We ran transition-state theory on ωB97M-V//r2SCAN+rVV10 on H2 adsorbed on methylated amorphous SiO2 (a model of SiOCH), with 2.8 Si-CH3 and 1.4 OH per nm², carrying the product of O-H* + Ru(dmpd)2 → O-Ru(dmpd)* + Hdmpd (1.45 nm² cell) (remark: not checked against measurements; one patch of a glass that a learned potential made; the precursor's own reaction is doubtful; the slab may have a lower form) and found that its Arrhenius activation energy Ea,des for desorption of the intact molecule, T = 250 °C is 0.48 eV, its log10 of the molecular desorption rate constant in s⁻¹ at 150 °C is 9.6, its log10 of the molecular desorption rate constant in s⁻¹ at 250 °C is 10.7, its log10 of the molecular desorption rate constant in s⁻¹ at 350 °C is 11.4 and its log10 of the molecular desorption rate constant in s⁻¹ at 450 °C is 12.0.
We ran transition-state theory on optB88-vdW//r2SCAN+rVV10 on bis(acetylacetonato)dicarbonylruthenium adsorbed on TiN(111) with a full monolayer of O at the next-layer N lattice sites and 1/3 ML H bonded to O (1.62 nm² cell) (remark: not checked against measurements) and found that its Arrhenius activation energy Ea,des for desorption of the intact molecule, T = 250 °C is 1.15 eV, its log10 of the molecular desorption rate constant in s⁻¹ at 150 °C is 7.8, its log10 of the molecular desorption rate constant in s⁻¹ at 250 °C is 10.4 and its log10 of the molecular desorption rate constant in s⁻¹ at 350 °C is 12.2.
We ran transition-state theory on rev-vdW-DF2//r2SCAN+rVV10 on H2O adsorbed on a full inhibitor layer of benzotriazole (bound by benzotriazole + OH* → C6H4N3* + H2O; 4.2 per nm²) on amorphous HfO2 surface bearing 6.7 OH groups per nm² (1.19 nm² cell) (remark: r2SCAN+rVV10 missed its lab check on layers' densities and losses; one patch of a glass that a learned potential made) and found that its Arrhenius activation energy Ea,des for desorption of the intact molecule, T = 250 °C is 0.82 eV, its log10 of the molecular desorption rate constant in s⁻¹ at 150 °C is 6.8, its log10 of the molecular desorption rate constant in s⁻¹ at 250 °C is 8.7, its log10 of the molecular desorption rate constant in s⁻¹ at 350 °C is 9.9 and its log10 of the molecular desorption rate constant in s⁻¹ at 450 °C is 10.8.
We ran transition-state theory on rev-vdW-DF2//r2SCAN+rVV10 on tetrakis(dimethylamido)zirconium adsorbed on a full inhibitor layer of aniline (bound by aniline → C6H6N* + ½ H2; 2.7 per nm²), less one molecule per cell, on W(110) (clean surface) (1.48 nm² cell) (remark: not checked against measurements; its electronic state is in doubt; with estimated vibrations) and found that its Arrhenius activation energy Ea,des for desorption of the intact molecule, T = 250 °C is 0.75 eV, its log10 of the molecular desorption rate constant in s⁻¹ at 150 °C is 10.1, its log10 of the molecular desorption rate constant in s⁻¹ at 250 °C is 11.8 and its log10 of the molecular desorption rate constant in s⁻¹ at 350 °C is 12.9.
We ran transition-state theory on rev-vdW-DF2//r2SCAN+rVV10 on bis(cyclopentadienyl)dimethylhafnium adsorbed on a full inhibitor layer of (dimethylamino)trimethylsilane (bound by SiMe3(NMe2) → SiC5H14N* + ½ H2; 1.9 per nm²), less one molecule per cell, on Ru(0001) (clean surface) (1.57 nm² cell) (remark: not checked against measurements; the inhibitors move aside, over an unknown barrier; with estimated vibrations) and found that its Arrhenius activation energy Ea,des for desorption of the intact molecule, T = 250 °C is 1.38 eV, its log10 of the molecular desorption rate constant in s⁻¹ at 150 °C is 3.8, its log10 of the molecular desorption rate constant in s⁻¹ at 250 °C is 7.0 and its log10 of the molecular desorption rate constant in s⁻¹ at 350 °C is 9.1.